formula & theory & remark & result \\
\hline
reaction Hf(MeCp)2(NH3)* → Hf(MeCp)2(NH2)* + H* on Hf/N-terminated HfN(100) & harmonic transition-state theory on r2SCAN+rVV10//rev-vdW-DF2 & the same calculation in rev-vdW-DF2 missed its lab check on barriers & base-10 logarithm of the forward reaction rate constant in s⁻¹ at 200 °C 8.8; base-10 logarithm of the forward reaction rate constant in s⁻¹ at 300 °C 9.6; base-10 logarithm of the forward reaction rate constant in s⁻¹ at 400 °C 10.1; log10 of the reverse reaction rate per site in s⁻¹ at unit coverages and 300 °C -10.3 \\
the reaction Al(CH3)3* → Al(CH3)2* + CH3* on Al-terminated NiAl(100) & harmonic transition-state theory on RPBE//rev-vdW-DF2 & it probably has a faster way to split; an earlier saddle may be higher & base-10 logarithm of the forward reaction rate constant in s⁻¹ at 200 °C 13.0; base-10 logarithm of the forward reaction rate constant in s⁻¹ at 300 °C 12.9; base-10 logarithm of the forward reaction rate constant in s⁻¹ at 400 °C 12.9; log10 of the reverse reaction rate per site in s⁻¹ at unit coverages and 300 °C 2.9; log10 of the probability of reaction per surface impingement from the gas at 300 °C -1.9 \\